At the ωB97X-D3(BJ) level, the gas-phase TS for protolytic formation of Ir(NH2NH)Cl2 from IrCl3 and N2H4 with release of HCl (S = 1 pathway, step 2 of 2) shows a r(Ir–Cl) of the scissile bond of 3.99 Å, a Mayer bond order of the Ir–Cl bond broken in the reaction of 0.05, a r(H–N) of the scissile bond of 1.18 Å, a Mayer bond order of the H–N bond broken in the reaction of 0.57, a d(Ir–N) for the bond formed by the reaction of 2.03 Å and an Ir-N Mayer bond order (bond formed by the reaction) of 1.26.